DFT (r2SCAN) gives hexagonal Na5Ru19P12 in No. 189 an average volume per atom of 14.5 A^3/atom.

hybrid DFT (HSE06) predicts that Sb2Te2S in R-3m has a calculated VBM–CBM gap of 0.30 eV.

a hydrogen-like model (on r2SCAN's band mass) predicts that F on O's site in Cd3(BO3)(PO4) in Pna21 (remark: a hydrogen-like estimate) has a HSE06 depth of the defect's deepest level from the nearer band edge of 0.06 eV and a HSE06 dopant donor ionization energy EC − ED of 0.06 eV.

r2SCAN+rVV10 gives monoclinic Mg8Cd16Zn7MoSe32 in No. 5 a formation energy from the elements of -0.87 eV/atom.

DFT (r2SCAN) predicts that monoclinic TaCo2B2 in No. 12 has a bulk modulus of 279 GPa.

DFT (r2SCAN) gives Sr3MgAu3 in C2/m a formation energy from the elements of -0.72 eV/atom.

DFT (r2SCAN) gives the tetragonal TiPd5Si(100) surface in No. 123 a surface energy σ of 1.82 J m⁻².

DFT (r2SCAN) predicts that tetragonal Zn2GeTe4 in No. 121 has a shear elastic modulus of 19 GPa and a Young's modulus of 48 GPa.

DFT-LDA gives diamond-cubic Ge in Fd-3m a bulk modulus of 72 GPa. Measurements on Ge (Fd-3m) find a bulk modulus of 77.2 GPa (isothermal).

DFT (r2SCAN) gives hexagonal Gd2Co7B3 in No. 191 a mass density of 9.04 g/cc, a formation energy ΔEcp relative to the most competing phases of 38 meV/atom, a cohesive energy of 5.26 eV/atom and an electronic DOS g(EF) of 0.47 per eV per atom.

PBE0 predicts that orthorhombic Y2TiO5 has a net spin moment of 0.00 Bohr magnetons per atom.

DFT (r2SCAN) gives the tetragonal Mg7Hg4Zn4GeS16(101) surface in No. 82 a surface energy σ of 0.46 J m⁻².

RPBE predicts that the orthorhombic HfTiRe(121) surface in No. 74 (slab: large) has an energy of fluorine adsorption with the revised Perdew–Burke–Ernzerhof (RPBE) functional of -2.605 eV.

r2SCAN+rVV10 gives rhombohedral La6SbI8 in No. 148 a net spin moment of 0.00 Bohr magnetons per atom.

r2SCAN+rVV10 predicts that the rhombohedral Pt3Te8(11-20) surface in No. 148 has a WF of 4.68 eV.

DFT (PBEsol) predicts that orthorhombic Ta5Ru6Rh in No. 71 has a mass density of 14.69 g/cc, a formation energy ΔEcp relative to the most competing phases of 29 meV/atom and an electronic DOS g(EF) of 0.56 per eV per atom.

DFT (PBEsol) gives monoclinic LaZnC in No. 12 (compare: mixture) a DFT energy gap at the PBEsol level of 0.00 eV.

hybrid DFT (HSE06) gives Bi7Ge8SbTe20 in P3m1 a calculated VBM–CBM gap of 0.97 eV.

r2SCAN, against HSE06's band edges gives a vanadium-for-Sc substitution in orthorhombic Sc2TiO5 in No. 36 a donor ionization energy of 1.78 eV and a depth of the deepest CTL from the closest band edge of 2.35 eV.

hybrid DFT (HSE06) gives orthorhombic BaCe2EuO6 in No. 26 an average volume per atom of 16.3 A^3/atom.

hybrid DFT (HSE06) gives Zn4BeS5 in I-4m2 a calculated direct band gap of 3.80 eV.

DFT (r2SCAN) predicts that the (1-10) surface of LaBN2 in P-1 has a surface energy σ of 1.07 J m⁻².

DFT (r2SCAN) predicts that the dilute limit of Ru doping in monoclinic Ti6C5 in No. 12 has a Ti-site substitutional solution enthalpy of Ru of 1.19 eV, a heat of solution of ruthenium on the titanium sublattice at the solubility limit of 1.84 eV and a Ru_Ti defect relaxation volume ΔV_rel of -1.9 Å^3.

DFT (r2SCAN) predicts that the rhombohedral Sr7ZnAl12O24Se2(01-12) surface in No. 160 (remark: perhaps lowered by a distortion) has a surface energy σ of 1.21 J m⁻².